Calculated properties

gaseous Cr(CO)4(N2)⁻ (doublet, anion of: tetracarbonyl(dinitrogen)chromium) was studied in ωB97X-D3(BJ), where its maximum bond angle θ(C-Cr-N) equals 163 deg.
the reaction Si3H8* + Cl* → SiH3SiH2SiH2* + HCl* on Ni/Si-terminated NiSi(111) precovered with 6.9 Cl per nm² (1.16 nm² cell) was studied in optB88-vdW//rev-vdW-DF2 (remark: the same calculation in rev-vdW-DF2 missed its lab check on clean surfaces' barriers; an adsorbed state may be short-lived; the layer rearranges into a higher form than its reference, and a lower one may exist; the surface itself rearranges), where its activation barrier with respect to the separately adsorbed reactants equals 1.43 eV.
a free-standing (1̄11) slab of monoclinic (P21/c) Hf₀.₅Zr₀.₅O₂ with 6 cation layers (Hf and Zr in alternate planes, with 2 H2O taken up on each face, doped with 1 Si for Hf per 44 Å² cell, dopants in the middle layers) was studied in LDA on r²SCAN+rVV10 geometries (remark: not checked against measurements), where its solution energy with α-cristobalite consumed and monoclinic HfO₂ released equals 1.919 eV per Si.
A C atom (in C11H24HfN3, which has no bond to the surface; bonded to H, 2 C and Hf; one of 5 alike) of reacted HfCp(NMe2)3 (turned into C11H24HfN3 (with H from the slab, with no bond to the surface)) on TiN(111), with a full layer of O in the places of the next N, and H on one O in three (coverage 0.62 per nm²) was studied in r²SCAN on r²SCAN+rVV10 geometries (remark: an idealized termination; other products may be lower; the hole is probably overscreened in this small cell; a charge-transfer final state, so the main line may lie higher), where its Bader charge of C with the core hole (hole charge included) equals -1.30 e and its increase in the adsorbate's Bader electron population with the core hole (an overestimate of the charge transfer) equals 0.85.
The etch reaction GaF3(s) + 2 Hdmae(g) → GaF(dmae)2(g) + 2 HF(g) (dmae = 2-dimethylaminoethoxide) of bulk GaF₃ crystal (R-3c) was studied in r²SCAN+rVV10, where its overall reaction energy per atom removed equals 1.47 eV.
Within r2SCAN meta-GGA, an O atom (bonded to 2 In and 1 Ga; 3.70 Å from the defect) at an O vacancy (charge +2; the missing O was bonded to 2 In, 1 Ga and 1 Zn; nearest metals In at 2.3 Å, In at 2.3 Å, Ga at 2.3 Å, Zn at 2.4 Å and Ga at 3.6 Å) in amorphous mixed oxide of indium, gallium and zinc in the atomic proportions 3:2:1 (remark: such values missed their lab check; a learned potential made the glass; includes a lasting rearrangement of the glass) is found to have a C_Q (e²qQ/h) of ¹⁷O of 3.27 MHz and an EFG tensor asymmetry of 0.70.
Within LC-ωPBE-D3(BJ)/SMD//B3LYP-D4 with no outer waters, the aqueous equilibrium [In(H3SiO4)(H2O)5]²⁺ + H3SiO4⁻ ⇌ [In(H3SiO4)2(H2O)5]⁺ (ligand, in any protonation state: silicate) (remark: the same calculation in ωB97M-V/SMD missed its lab check; the method's mean absolute error on like measurements is 10.4 log units) is found to have a common logarithm of the equilibrium binding constant at 25 °C of 9.7.
The band of the Si-O stretch of OH bonded to Ir and Si (one mode per cell) at the reacting site after the step O-H* + Ir(EtCp)(cod) → O-Ir(cod)* + EtCpH (cod = 1,5-cyclooctadiene) on α-cristobalite SiO2(101) with 4.9 single silanols per nm² (1.6 nm² cell) was studied in rev-vdW-DF2 (remark: not checked against measurements; the product may have lower forms), where its integrated IR absorption intensity per cell, polarised along the surface normal equals 31 km/mol.
An O atom (bonded to 2 Ga and 1 Zn; 2.85 Å from the defect) (the lower in coupling of 2 such) at interstitial H (charge -1; as a hydroxyl; nearest metals Zn at 2.5 Å, Ga at 2.5 Å, Zn at 2.6 Å, Ga at 2.7 Å and Zn at 2.8 Å) in amorphous In-Ga-Zn oxide (In:Ga:Zn = 1:1:2) was studied in r2SCAN meta-GGA (remark: such values missed their lab check; a learned potential made the glass; metals trap two of the electrons, and in HSE06 such forms are almost never as stable as charge +1; includes a lasting rearrangement of the glass), where its C_Q (e²qQ/h) of ¹⁷O equals 5.39 MHz and its EFG tensor asymmetry equals 0.58.
Within ωB97M-V/C-PCM//B3LYP-D4 with no outer waters and a literature proton hydration energy, the aqueous half-reaction [Cu(C5H10NO2S)(H2O)3]⁺ + e⁻ ⇌ [Cu(C5H10NO2S)(H2O)2] + H2O (ligand, in any protonation state: L-methioninate) (remark: the same calculation in ωB97M-V/SMD missed its lab check) is found to have a standard electrode potential vs SHE of 0.40 V.
A surface F atom (bonded to Hf, and to Zr of the adsorbate; 0.1 Å below the adsorbate-free surface's top heavy atom) beside intact adsorbed ZrCl4 on fluorinated monoclinic HfO2(-111), with 18.3 F per nm² (coverage 0.76 per nm²) was studied in r²SCAN+rVV10 (remark: the surface is metastable, as it has a lower form; partly dissociated, with a bond stretched by over 18%), where its F-Hf bond distance equals 2.03 Å and its surface–adsorbate F–Zr bond length equals 2.17 Å.
Within RPBE//rev-vdW-DF2, SiCl₄ on the Si-terminated tetragonal MoSi₂(112) surface at an initial F coverage of 14.5 atoms/nm² (1.24 nm² cell) (remark: the same calculation in rev-vdW-DF2 missed its lab check on clean surfaces; the surface itself rearranges; the layer has a lower arrangement that the search missed; may include a further rebuilding of the surface) is found to have an adsorption energy E_ads (negative = bound) of 0.45 eV and a change in adsorbate binding energy from the clean surface (positive = weakened, negative = strengthened) of 0.22 eV.